[PBEsol] Li2TiGeO5 (space group #129), P = 10 GPa (remark: doubtful): conduction-band effective mass = 1.47 m₀
[PBEsol] Ba2HfPbO6 (space group #123): conduction-band effective mass = 0.19 m₀